tetragonal rutile SnO2, Zn-for-Sn substitution complexed with a Nb-for-Sn substitution, charge 0, spin 1/2, about Cs symmetry, nucleus: Sn with 6 O at 2.01 to 2.14 Å, 2.14 Å from the atom with the most spin by HSE06 (remark: the isotropic part lacks core polarization) => principal ¹¹⁹Sn hyperfine coupling constant of smallest magnitude 133 MHz, ¹¹⁹Sn hyperfine A-tensor eigenvalue with the second-largest absolute value 136 MHz, largest-magnitude principal value of the ¹¹⁹Sn hyperfine tensor 151 MHz